crystal, symmetry, system, method, remark, result
ZrTaNb, P3m1, -, WC, -, D(E) averaged from about 0.2 eV below to about 0.2 eV above EF 1.397 states/eV per atom; mean Fermi velocity ⟨vF⟩ 2.881 10⁵ m/s
Zr4N3, R3m, "+1.6% equibiaxial strain in (0001), other strain components zero", DFT (PBEsol), "doubtful: the average over energy may be far from the value at the Fermi level itself, and can even change the other way", D(E) averaged from about 0.2 eV below to about 0.2 eV above EF 0.663 states/eV per atom